DFT results

According to DFT (r2SCAN), perovskite lutetium nickelate (11$\bar{3}$) (#62) (remark: on (11−3), next to Lu and O) has an E$_a$(H$_2$* dissociation, r2SCAN) of 0.27 eV, a r2SCAN H$_2$(g) dissociative chemisorption barrier of 0.076 eV and an energy of the H$_2$ dissociation transition state with the r2SCAN functional of 0.08 eV.
At the DFT (r2SCAN) level, the (010) surface of YZr2N3 (Immm) (remark: on (010), next to N and Y) shows an E$_a$(H$_2$* dissociation, r2SCAN) of 0.45 eV, a r2SCAN H$_2$(g) dissociative chemisorption barrier of 0.354 eV, a r2SCAN dissociative adsorption energy of H$_2$ (adjacent fragments) of 0.10 eV and an energy of the H$_2$ dissociation transition state with the r2SCAN functional of 0.35 eV.
According to DFT (r2SCAN), Ca$_4$IrO$_6$ (11$\bar{2}$0) (#167) (remark: on (11−20), next to Ca and O) has an E$_a$(H$_2$* dissociation, r2SCAN) of 0.28 eV, a r2SCAN H$_2$(g) dissociative chemisorption barrier of 0.161 eV, a r2SCAN dissociative adsorption energy of H$_2$ (adjacent fragments) of -0.07 eV and an energy of the H$_2$ dissociation transition state with the r2SCAN functional of 0.16 eV.
At the DFT (r2SCAN) level, the (010) surface of CrB-type YGe (Cmcm) (remark: on (010), next to Y) shows an E$_a$(H$_2$* dissociation, r2SCAN) of 0.46 eV, a r2SCAN H$_2$(g) dissociative chemisorption barrier of 0.3 eV, a r2SCAN dissociative adsorption energy of H$_2$ (adjacent fragments) of -0.73 eV and an energy of the H$_2$ dissociation transition state with the r2SCAN functional of 0.30 eV.
According to DFT (r2SCAN), HgCdS$_2$ (11$\bar{2}$0) (#156) (remark: on (11−20), next to Cd and S) has an E$_a$(H$_2$* dissociation, r2SCAN) of 1.17 eV, a r2SCAN H$_2$(g) dissociative chemisorption barrier of 1.105 eV, a r2SCAN dissociative adsorption energy of H$_2$ (adjacent fragments) of 0.78 eV and an energy of the H$_2$ dissociation transition state with the r2SCAN functional of 1.10 eV.
According to DFT (r2SCAN), Heusler Co$_2$HfGa (110) (remark: on (110), next to Co and Hf) has an E$_a$(H$_2$* dissociation, r2SCAN) of 0.16 eV, a r2SCAN dissociative adsorption energy of H$_2$ (adjacent fragments) of -1.25 eV and an energy of the H$_2$ dissociation transition state with the r2SCAN functional of -0.08 eV.
According to DFT (r2SCAN), Ti$_2$IrGa$_3$ (0001) (#194) (remark: on the Ti side of (0001), next to Ti) has an E$_a$(H$_2$* dissociation, r2SCAN) of 0.05 eV and an energy of the H$_2$ dissociation transition state with the r2SCAN functional of -0.14 eV.
At the DFT (r2SCAN) level, YZr$_4$N$_4$ (310) (#87) (remark: on (310), next to Zr) shows an E$_a$(H$_2$* dissociation, r2SCAN) of 0.24 eV, a r2SCAN H$_2$(g) dissociative chemisorption barrier of 0.05 eV and an energy of the H$_2$ dissociation transition state with the r2SCAN functional of 0.05 eV.
According to DFT (r2SCAN), YNiGe (101) (#62) (remark: on (101), next to Ni and Y) has an E$_a$(H$_2$* dissociation, r2SCAN) of 0.06 eV, a r2SCAN dissociative adsorption energy of H$_2$ (adjacent fragments) of -1.13 eV and an energy of the H$_2$ dissociation transition state with the r2SCAN functional of -0.11 eV.
At the DFT (r2SCAN) level, Y$_3$AlN (100) (#221) (remark: on the Y2N side of (100), next to Y) shows an E$_a$(H$_2$* dissociation, r2SCAN) of 0.24 eV, a r2SCAN dissociative adsorption energy of H$_2$ (adjacent fragments) of -2.15 eV and an energy of the H$_2$ dissociation transition state with the r2SCAN functional of -0.03 eV.
At the DFT (r2SCAN) level, Ti$_4$TaN$_4$ (001) (#87) (remark: on (001), next to Ti) shows an E$_a$(H$_2$* dissociation, r2SCAN) of 0.49 eV, a r2SCAN H$_2$(g) dissociative chemisorption barrier of 0.36 eV and an energy of the H$_2$ dissociation transition state with the r2SCAN functional of 0.36 eV.
According to DFT (r2SCAN), scheelite hafnium germanate (001) (remark: on (001), next to Hf and O) has an E$_a$(H$_2$* dissociation, r2SCAN) of 0.93 eV, a r2SCAN H$_2$(g) dissociative chemisorption barrier of 0.849 eV, a r2SCAN dissociative adsorption energy of H$_2$ (adjacent fragments) of 0.82 eV and an energy of the H$_2$ dissociation transition state with the r2SCAN functional of 0.85 eV.
At the DFT (r2SCAN) level, the (11-20) surface of ZrTeSe (P3m1) (remark: on (11−20), next to Te and Zr) shows an E$_a$(H$_2$* dissociation, r2SCAN) of 0.99 eV, a r2SCAN H$_2$(g) dissociative chemisorption barrier of 0.751 eV, a r2SCAN dissociative adsorption energy of H$_2$ (adjacent fragments) of 0.55 eV and an energy of the H$_2$ dissociation transition state with the r2SCAN functional of 0.75 eV.
At the DFT (r2SCAN) level, Mn$_3$CrS$_6$ (11$\bar{2}$6) (#148) (remark: on (11−26), next to Cr and S) shows an E$_a$(H$_2$* dissociation, r2SCAN) of 0.88 eV, a r2SCAN H$_2$(g) dissociative chemisorption barrier of 0.738 eV, a r2SCAN dissociative adsorption energy of H$_2$ (adjacent fragments) of 0.39 eV and an energy of the H$_2$ dissociation transition state with the r2SCAN functional of 0.74 eV.
At the DFT (r2SCAN) level, U$_2$O$_2$Se (01$\bar{1}$1) (#164) (remark: on (01−11), next to U) shows an E$_a$(H$_2$* dissociation, r2SCAN) of 0.91 eV, a r2SCAN H$_2$(g) dissociative chemisorption barrier of 0.801 eV, a r2SCAN dissociative adsorption energy of H$_2$ (adjacent fragments) of -0.31 eV and an energy of the H$_2$ dissociation transition state with the r2SCAN functional of 0.80 eV.
According to DFT (r2SCAN), the (100) surface of Cu2Ge3O8 (C2/m) (remark: on (100), nearest to Cu and O) has an E$_a$(H$_2$* dissociation, r2SCAN) of 0.68 eV, a r2SCAN H$_2$(g) dissociative chemisorption barrier of 0.528 eV, a r2SCAN dissociative adsorption energy of H$_2$ (adjacent fragments) of -0.22 eV and an energy of the H$_2$ dissociation transition state with the r2SCAN functional of 0.53 eV.